Calculations on the (110) surface of PbBi (P4/mmm) (9.8 Å film) with GGA-PBEsol yield a N(E) within ~0.2 eV of E_F of 0.614 states/eV per atom.

With GGA-PBEsol, we obtain for tetragonal rutile VO2 (remark: doubtful) a N(E) within ~0.2 eV of E_F of 0.827 states/eV per atom.

With rVV10, we obtain for HfZrTiN3 (Imm2) a N(E) within ~0.2 eV of E_F of 0.383 states/eV per atom.

With r²SCAN, we obtain for NbAlN2 (11-20) (P-3m1, No. 164) (d_slab = 7.2 Å) a N(E) within ~0.2 eV of E_F of 0.292 states/eV per atom.

With GGA-PBE, we obtain for the (100) facet of rammelsbergite (NiAs2) (Pnnm, No. 58) (d_slab = 9.3 Å) (remark: doubtful) a N(E) within ~0.2 eV of E_F of 0.345 states/eV per atom.

Calculations on Ta2ReRu (110) (Fm-3m, No. 225) (d_slab = 6.8 Å) with GGA-PBEsol yield a N(E) within ~0.2 eV of E_F of 0.811 states/eV per atom.

With r²SCAN, we obtain for the (11-20) surface of HfNbCrN3 (P3m1) (7.9 Å film) (remark: doubtful) a N(E) within ~0.2 eV of E_F of 0.513 states/eV per atom.

With GGA-PBEsol, we obtain for o-ZrRuP (001) (d_slab = 14.6 Å) a N(E) within ~0.2 eV of E_F of 0.756 states/eV per atom.

Calculations on CoNiGeSi (001) (P2_1/m, No. 11) (d_slab = 17.6 Å) with r²SCAN yield a N(E) within ~0.2 eV of E_F of 0.432 states/eV per atom.

Calculations on a nanosheet of HfSe2 (P6_3/mmc, No. 194) (4-layer) with LDA yield a N(E) within ~0.2 eV of E_F of 0.154 states/eV per atom.

With LDA, we obtain for the (0001) surface of hcp Rh (P63/mmc) (6.6 Å film) a N(E) within ~0.2 eV of E_F of 2.183 states/eV per atom.

With GGA-PBEsol, we obtain for a nanosheet of HfZrSe2Te2 (Pm, No. 6) (3-layer) (remark: doubtful: the k-mesh, or the interpolation on it, may be too coarse) a N(E) within ~0.2 eV of E_F of 0.205 states/eV per atom.

With GGA-PBEsol, we obtain for the (11-20) surface of CuZnO2 (P3m1) (9.6 Å film) a N(E) within ~0.2 eV of E_F of 0.714 states/eV per atom.

With GGA-PBE, we obtain for YNi2B2C (100) (I4/mmm, No. 139) (d_slab = 7.0 Å) a N(E) within ~0.2 eV of E_F of 0.473 states/eV per atom.

Calculations on CuSnO2 (P4mm, No. 99) with LDA+U yield a N(E) within ~0.2 eV of E_F of 0.431 states/eV per atom and a mean Fermi velocity ⟨v_F⟩ of 3.354 10⁵ m/s.

With LDA, we obtain for WMoN (11-20) (R3m, No. 160) (d_slab = 7.2 Å) a N(E) within ~0.2 eV of E_F of 0.802 states/eV per atom.

Calculations on L12 MnNi3 (111) (Pm-3m, No. 221) (d_slab = 6.2 Å) with GGA-PBE yield a N(E) within ~0.2 eV of E_F of 1.165 states/eV per atom, a spin polarization near the Fermi level of -46.32 % and a highest spin magnetic moment among all atomic sites of 3.647 μB.

With GGA-PBE, we obtain for TiTaSi4 (110) (C2/m, No. 12) (d_slab = 3.4 Å) a N(E) within ~0.2 eV of E_F of 0.892 states/eV per atom.

Calculations on B2 AlPd (Pm-3m, No. 221) with PW91 yield a N(E) within ~0.2 eV of E_F of 0.313 states/eV per atom.

Calculations on ordered NiGe0.5Si0.5 (010) (P2_1/m, No. 11) (d_slab = 3.4 Å) with GGA-PBE yield a N(E) within ~0.2 eV of E_F of 0.630 states/eV per atom.

With GGA-PBE, we obtain for ordered W0.5Mo0.5C (100) (Imm2, No. 44) (d_slab = 5.8 Å) a N(E) within ~0.2 eV of E_F of 0.585 states/eV per atom.

Calculations on ZrSnSe4 (P2/m, No. 10) with PBE+D3(BJ) yield a N(E) within ~0.2 eV of E_F of 0.231 states/eV per atom.

With LDA, we obtain for TiV4Si3 (101) (I4/mcm, No. 140) (d_slab = 10.6 Å) a N(E) within ~0.2 eV of E_F of 0.888 states/eV per atom.

With LDA, we obtain for Pt2Al3 (10-10) (P-3m1, No. 164) (d_slab = 7.3 Å) a N(E) within ~0.2 eV of E_F of 0.264 states/eV per atom.